Calculated properties

formula & case & functional & remark & initial-state Bader charge of Hf (no core hole) [e] & Bader charge on core-ionised Hf, counting the hole's positive charge [e] & Bader electron gain ΔN of the adsorbate in response to core ionization (overestimates the transferred charge) \\
\hline
adsorbate-free Pd(111) & Hf atom (bonded to 3 N and 5 C) of intact adsorbed HfCp(NMe2)3, coverage = 0.95/nm2 & r2SCAN on r2SCAN+rVV10 geometries & - & 2.23 & 2.01 & 0.94 \\
α-cristobalite SiO2(101) with 4.9 single silanols per nm² & Hf atom (in C2H7Cl2HfN2; bonded to 2 N and 2 Cl, and to 2 O of the surface) of the adsorbed product of the step O-HfCl3* + Me2NNH2 → O-HfCl2(NHNMe2)* + HCl (earlier: HfCl4 binds at O-H and loses Cl as HCl), coverage 0.61 per nm² & r2SCAN on r2SCAN+rVV10 geometries & the product may have lower forms & 2.45 & 2.51 & 0.26 \\